transition-state theory on optB88-vdW//r²SCAN+rVV10 gives the reaction O-H* + AlMe2(OiPr) → O-AlMe2* + iPrOH (AlMe2(OiPr) = isopropoxodimethylaluminium) on methylated amorphous SiO2 with 2.8 Si-CH3/nm² and 1.4 OH/nm² (model of SiOCH) (1.45 nm² cell, gas at 10 Pa) (remark: r2SCAN+rVV10 missed its lab check on sticking probabilities; an upper limit; no saddle was found; one patch of a glass that a learned potential made; the slab may have a lower form) a log10(net TOF / s⁻¹) at 150 °C, without competing reactions of 4.4, a log10(net TOF / s⁻¹) at 250 °C, without competing reactions of 4.3, a log10(net TOF / s⁻¹) at 350 °C, without competing reactions of 4.3 and a log10(net TOF / s⁻¹) at 450 °C, without competing reactions of 4.3.
transition-state theory on optB88-vdW//r²SCAN+rVV10 predicts that the reaction N-H* + SiH(NMe2)3 → N-Si(NMe2)3* + H2 (SiH(NMe2)3 = tris(dimethylamino)silane) on a-Si3N4 with 4.3 NH2/nm² and 4.3 NH/nm² (1.16 nm² cell, gas at 10 Pa) (remark: r2SCAN+rVV10 missed its lab check on sticking probabilities; its edge-sharing tetrahedra may be unusually reactive; one patch of a glass that a learned potential made; the adsorbed and transition states count from slightly different forms of the surface; the slab has a lower form; with estimated vibrations) has a log10(net TOF / s⁻¹) at 150 °C, without competing reactions of -13.4, a log10(net TOF / s⁻¹) at 250 °C, without competing reactions of -11.3, a log10(net TOF / s⁻¹) at 350 °C, without competing reactions of -9.9 and a log10(net TOF / s⁻¹) at 450 °C, without competing reactions of -8.9.
transition-state theory on r²SCAN+rVV10 predicts that the reaction Ru(C6H6)(chd) → C12H13Ru* + H* (by C-H scission; Ru(C6H6)(chd) = (benzene)(1,3-cyclohexadiene)ruthenium) at a full inhibitor layer of acetylacetone (enol) (bound by Hacac → C5H7O2* + ½ H2; 2.5 per nm²), less one molecule per cell, on bare Ru(0001) surface (1.57 nm² cell, gas at 10 Pa) (remark: not checked against measurements; a spectator ligand has slipped on or left its metal; assumes that the H is carried off; with estimated vibrations) has a log10(net TOF / s⁻¹) at 150 °C, without competing reactions of 0.0, a log10(net TOF / s⁻¹) at 250 °C, without competing reactions of -0.2 and a log10(net TOF / s⁻¹) at 350 °C, without competing reactions of -0.4.
transition-state theory on rev-vdW-DF2//r²SCAN+rVV10 predicts that the reaction C3H9OSi* + H2 → C3H10OSi + H* at a full inhibitor layer of (dimethylamino)trimethylsilane (bound by SiMe3(NMe2) + H* → SiC3H9* + C2H7N; 2.7 per nm²) on a-Al2O3 (7.2 OH/nm²) (1.11 nm² cell, gas at 10 Pa) (remark: r2SCAN+rVV10 missed its lab check on layers' densities and losses; one patch of a glass that a learned potential made; the slab has a lower form) has a log10(net TOF / s⁻¹) at 150 °C, without competing reactions of -20.2, a log10(net TOF / s⁻¹) at 250 °C, without competing reactions of -15.9, a log10(net TOF / s⁻¹) at 350 °C, without competing reactions of -12.9 and a log10(net TOF / s⁻¹) at 450 °C, without competing reactions of -10.7.
transition-state theory on HSE06-D3(BJ)//r²SCAN+rVV10 gives the reaction [C5H7O2]* + Hf(NMe2)4 → NMe2* + [C5H7O2]Hf(NMe2)3* (Hf(NMe2)4 = tetrakis(dimethylamido)hafnium) at a full inhibitor layer of acetylacetone (enol) (bound by Hacac + OH* → C5H7O2* + H2O; 3.3 per nm²) on amorphous HfO2 with 6.7 OH per nm² (1.19 nm² cell, gas at 10 Pa) (remark: not checked against measurements; a product has no bond to the surface, and might desorb; from a constrained structure, not a true saddle; one patch of a glass that a learned potential made; with estimated vibrations) a log10(net TOF / s⁻¹) at 150 °C, without competing reactions of -24.5, a log10(net TOF / s⁻¹) at 250 °C, without competing reactions of -21.1 and a log10(net TOF / s⁻¹) at 350 °C, without competing reactions of -18.7.
transition-state theory on optB88-vdW//r²SCAN+rVV10 gives the reaction Hf(NEtMe)4 → C12H31HfN4* + H* (by C-H scission; Hf(NEtMe)4 = tetrakis(ethylmethylamido)hafnium) at a full inhibitor layer of butanethiol (bound by BuSH → C4H9* + S* + ½ H2; 2.7 per nm²), less one molecule per cell, on bare W(110) surface (1.48 nm² cell, gas at 10 Pa) (remark: not checked against measurements; a product has no bond to the surface, and might desorb; assumes that the H is carried off; with estimated vibrations) a log10(net TOF / s⁻¹) at 150 °C, without competing reactions of 4.0, a log10(net TOF / s⁻¹) at 250 °C, without competing reactions of 2.6 and a log10(net TOF / s⁻¹) at 350 °C, without competing reactions of 1.1.
transition-state theory on rev-vdW-DF2//r²SCAN+rVV10 predicts that the reaction Hf(OtBu)4 → Hf(OtBu)3* + OtBu* (Hf(OtBu)4 = tetrakis(tert-butoxo)hafnium) at a full inhibitor layer of 3-hexyne (bound by hexyne → C6H9* + ½ H2; 2.7 per nm²) on bare Cu(111) (1.48 nm² cell, gas at 10 Pa) (remark: not checked against measurements; a higher saddle may lie on the way; an unconfirmed saddle; the product can fall back, so it assumes a further step that takes 1 s; with estimated vibrations) has a log10(net TOF / s⁻¹) at 150 °C, without competing reactions of -51.1, a log10(net TOF / s⁻¹) at 250 °C, without competing reactions of -44.4 and a log10(net TOF / s⁻¹) at 350 °C, without competing reactions of -39.8.
transition-state theory on r²SCAN+rVV10 gives the reaction Ru(chd)(CO)3 → C9H7O3Ru* + H* (by C-H scission, on the surface's metal atoms; Ru(chd)(CO)3 = tricarbonyl(1,3-cyclohexadiene)ruthenium) at a full inhibitor layer of butanethiol (bound by BuSH → C4H9S* + ½ H2; 5.6 per nm²), less one molecule per cell, on clean (100)-oriented TiN surface (1.78 nm² cell, gas at 10 Pa) (remark: not checked against measurements; from a constrained structure, not a true saddle; the final products' energy is unknown; the reference layer relaxed to a lower form; with estimated vibrations) a log10(net TOF / s⁻¹) at 150 °C, without competing reactions of -33.1, a log10(net TOF / s⁻¹) at 250 °C, without competing reactions of -27.1 and a log10(net TOF / s⁻¹) at 350 °C, without competing reactions of -23.1.